Y2ZnGeO6 (C2/c)
functional: DFT-r2SCAN
density: 5.06 g/cm³
energy above competing phases: 9 meV/atom
cohesive energy: 5.92 eV/atom

LaAlSiS5 (P31)
functional: r2SCAN+rVV10
density: 3.23 g/cm³
energy above competing phases: 71 meV/atom
cohesive energy: 4.96 eV/atom

ScIn3S6 (R32)
functional: r2SCAN+rVV10
volume: 21.8 Å³/atom

Ni7B (P4/mbm)
functional: DFT-r2SCAN
density: 8.90 g/cm³
energy above competing phases: 36 meV/atom
cohesive energy: 4.93 eV/atom
states at Fermi level: 0.98 per eV per atom

wurtz-stannite Cu2MgSiS4
functional: DFT-r2SCAN
shear modulus: 31 GPa
Young's modulus: 83 GPa

Ag2Bi2O3 (P1)
functional: r2SCAN+rVV10
calculated band gap: 0.00 eV

KTc4O8 (C2/m)
functional: DFT-r2SCAN
density: 6.12 g/cm³
energy above competing phases: 8 meV/atom
cohesive energy: 5.41 eV/atom

Ba2GaSe3 (C2/c)
functional: DFT-r2SCAN
formation energy: -1.78 eV/atom

Ge2Sb2Se7 (Cmcm)
functional: r2SCAN+rVV10
volume: 29.1 Å³/atom

La2V5Sb3 (Amm2)
functional: PET-OMat, harmonic, on a structure that the potential relaxed and DFT didn't
lowest optical phonon at Γ (negative if imaginary) by a learned potential: 24 cm⁻¹
highest phonon at Γ without the LO shift by a learned potential: 304 cm⁻¹
lowest phonon among the waves that double the cell (negative if imaginary) by a learned potential: 11 cm⁻¹
most imaginary phonon (negative, or 0 if there is none) by a learned potential: 0 cm⁻¹
top of the phonon spectrum by a learned potential: 306 cm⁻¹
mean phonon frequency by a learned potential: 156 cm⁻¹

Lu4FeVO10 (P1)
functional: r2SCAN+U
volume: 12.1 Å³/atom

Rh2ZrS5 (P-1)
functional: r2SCAN+rVV10
volume: 17.7 Å³/atom

Zr3Si (I-4)
functional: revTPSS
formation energy: -0.62 eV/atom
measured: Zr3Si (P42/n): formation enthalpy -52 kcal/mol (single crystal, 298.15 K)

Co2FeSbO6 (R3)
functional: r2SCAN+U
volume: 10.8 Å³/atom

U2OsGa3 (P63/mmc)
functional: DFT-r2SCAN
volume: 18.6 Å³/atom

Mg3MoN4 (P-1)
functional: DFT-r2SCAN
volume: 10.2 Å³/atom